Formula & Symmetry & Method & Result \\
\hline
double perovskite ScAgCs$_{2}$Br$_{6}$ & - & r2SCAN+rVV10 shifted to the HSE06 gap & photon energy hν at the 10 per micron onset of direct absorption 4.37 eV; α at 589 nm (direct transitions only) 0.00 per μm; photovoltaic efficiency limit of a 0.5 μm film from direct optical transitions 0.0 % \\
ScCuCs$_{2}$I$_{6}$ & Fm$\bar{3}$m & r2SCAN+rVV10 shifted to the HSE06 gap & photon energy hν at the 10 per micron onset of direct absorption 3.05 eV; α at 589 nm (direct transitions only) 0.00 per μm; photovoltaic efficiency limit of a 0.5 μm film from direct optical transitions 4.3 % \\
Rb3KCu2F9 & P-3m1 & r2SCAN shifted to the HSE06 gap & photon energy hν at the 10 per micron onset of direct absorption 1.00 eV; photovoltaic efficiency limit of a 0.5 μm film from direct optical transitions 18.5 % \\
CoTl$_{6}$Cl$_{8}$ & R$\bar{3}$m & r2SCAN+U+rVV10 shifted to the HSE06 gap & photon energy hν at the 10 per micron onset of direct absorption 4.21 eV; α at 589 nm (direct transitions only) 0.00 per μm; photovoltaic efficiency limit of a 0.5 μm film from direct optical transitions 1.9 % \\
Ca$_{2}$TlRbF$_{6}$ & Fm$\bar{3}$m & r2SCAN shifted to the HSE06 gap & photon energy hν at the 10 per micron onset of direct absorption 6.85 eV; α at 589 nm (direct transitions only) 0.00 per μm; photovoltaic efficiency limit of a 0.5 μm film from direct optical transitions 0.0 % \\
WMgSrRaO$_{6}$ & F$\bar{4}$3m & r2SCAN shifted to the HSE06 gap & photon energy hν at the 10 per micron onset of direct absorption 4.92 eV; α at 589 nm (direct transitions only) 0.00 per μm; photovoltaic efficiency limit of a 0.5 μm film from direct optical transitions 0.0 % \\
CsYbBr3 & Pm-3m & r2SCAN+rVV10 shifted to the HSE06 gap & photon energy hν at the 10 per micron onset of direct absorption 3.60 eV; α at 589 nm (direct transitions only) 0.00 per μm; photovoltaic efficiency limit of a 0.5 μm film from direct optical transitions 2.7 % \\
CeBaO$_{3}$ & Pm$\bar{3}$m & r2SCAN shifted to the HSE06 gap & photon energy hν at the 10 per micron onset of direct absorption 5.06 eV; α at 589 nm (direct transitions only) 0.00 per μm; photovoltaic efficiency limit of a 0.5 μm film from direct optical transitions 0.0 % \\
VNa$_{6}$Br$_{8}$ & Fm$\bar{3}$m & r2SCAN+U+rVV10 shifted to the HSE06 gap & photon energy hν at the 10 per micron onset of direct absorption 6.17 eV; α at 589 nm (direct transitions only) 0.00 per μm; photovoltaic efficiency limit of a 0.5 μm film from direct optical transitions 0.0 % \\
cubic double perovskite TaHoBa$_{2}$O$_{6}$ & - & r2SCAN shifted to the HSE06 gap & photon energy hν at the 10 per micron onset of direct absorption 5.52 eV; α at 589 nm (direct transitions only) 0.00 per μm; photovoltaic efficiency limit of a 0.5 μm film from direct optical transitions 0.0 % \\
TcSr$_{2}$NaH$_{6}$ & Fm$\bar{3}$m & r2SCAN shifted to the HSE06 gap & photon energy hν at the 10 per micron onset of direct absorption 3.68 eV; α at 589 nm (direct transitions only) 0.00 per μm; photovoltaic efficiency limit of a 0.5 μm film from direct optical transitions 3.3 % \\
HgF$_{2}$ & Fm$\bar{3}$m & r2SCAN shifted to the HSE06 gap & photon energy hν at the 10 per micron onset of direct absorption 4.53 eV; α at 589 nm (direct transitions only) 0.00 per μm; photovoltaic efficiency limit of a 0.5 μm film from direct optical transitions 2.1 % \\
Fr2NaAmF6 & Fm-3m & r2SCAN shifted to the HSE06 gap & photon energy hν at the 10 per micron onset of direct absorption 7.70 eV; α at 589 nm (direct transitions only) 0.00 per μm; photovoltaic efficiency limit of a 0.5 μm film from direct optical transitions 0.2 % \\
KLi3Mn4F12 & Im-3 & r2SCAN+U shifted to the HSE06 gap & photon energy hν at the 10 per micron onset of direct absorption 6.99 eV; α at 589 nm (direct transitions only) 0.00 per μm; photovoltaic efficiency limit of a 0.5 μm film from direct optical transitions 0.0 % \\
YCrF6 & Fm-3m & r2SCAN+U shifted to the HSE06 gap & photon energy hν at the 10 per micron onset of direct absorption 6.98 eV; α at 589 nm (direct transitions only) 0.00 per μm; photovoltaic efficiency limit of a 0.5 μm film from direct optical transitions 0.0 % \\
Na6O(AsO4)Br & F-43m & r2SCAN shifted to the HSE06 gap & photon energy hν at the 10 per micron onset of direct absorption 6.01 eV; α at 589 nm (direct transitions only) 0.00 per μm; photovoltaic efficiency limit of a 0.5 μm film from direct optical transitions 0.7 % \\
FeKCs$_{2}$Cl$_{6}$ & Fm$\bar{3}$m & r2SCAN+U+rVV10 shifted to the HSE06 gap & photon energy hν at the 10 per micron onset of direct absorption 3.72 eV; α at 589 nm (direct transitions only) 0.00 per μm; photovoltaic efficiency limit of a 0.5 μm film from direct optical transitions 1.4 % \\
rocksalt NaBr & - & r2SCAN+rVV10 shifted to the HSE06 gap & photon energy hν at the 10 per micron onset of direct absorption 6.24 eV; α at 589 nm (direct transitions only) 0.00 per μm; photovoltaic efficiency limit of a 0.5 μm film from direct optical transitions 0.0 % \\
BaFe$_{2}$CmO$_{5}$ & P4/mmm & r2SCAN+U shifted to the HSE06 gap & photon energy hν at the 10 per micron onset of direct absorption 1.57 eV; photovoltaic efficiency limit of a 0.5 μm film from direct optical transitions 29.3 % \\
NbScRa$_{2}$O$_{6}$ & Fm$\bar{3}$m & r2SCAN shifted to the HSE06 gap & photon energy hν at the 10 per micron onset of direct absorption 4.70 eV; α at 589 nm (direct transitions only) 0.00 per μm; photovoltaic efficiency limit of a 0.5 μm film from direct optical transitions 0.0 % \\
VSe$_{2}$F$_{5}$ & P$\bar{1}$ & r2SCAN+U+rVV10 shifted to the HSE06 gap & photon energy hν at the 10 per micron onset of direct absorption 1.00 eV; photovoltaic efficiency limit of a 0.5 μm film from direct optical transitions 25.0 % \\
Nd$_{3}$Sb$_{5}$O$_{12}$ & I$\bar{4}$3m & r2SCAN shifted to the HSE06 gap & photon energy hν at the 10 per micron onset of direct absorption 4.29 eV; α at 589 nm (direct transitions only) 0.00 per μm; photovoltaic efficiency limit of a 0.5 μm film from direct optical transitions 0.0 % \\
CaSrCs$_{2}$Cl$_{6}$ & Fm$\bar{3}$m & r2SCAN+rVV10 shifted to the HSE06 gap & photon energy hν at the 10 per micron onset of direct absorption 7.36 eV; α at 589 nm (direct transitions only) 0.00 per μm; photovoltaic efficiency limit of a 0.5 μm film from direct optical transitions 0.0 % \\
LiBaCl3 & Pm-3m & r2SCAN shifted to the HSE06 gap & photon energy hν at the 10 per micron onset of direct absorption 6.77 eV; α at 589 nm (direct transitions only) 0.00 per μm; photovoltaic efficiency limit of a 0.5 μm film from direct optical transitions 0.0 % \\